Q: What does DD-PBE0 on HSE06 geometries give for the W(i) defect in hexagonal gallium nitride (charge +2, spin 1, about Cs symmetry, nucleus: W with 4 N at 1.96 to 2.54 Å and 1 Ga at 2.38 Å, part of the defect and with the most spin) (remark: transition-metal guests' couplings missed their lab check; much of the isotropic part may be the PAW potential's error; the PAW potential made test molecules' isotropic parts too large; the orbital term is left out, and may be large; the isotropic part lacks core polarization)?
A: The isotropic component of the ¹⁸³W hyperfine interaction is 125 MHz.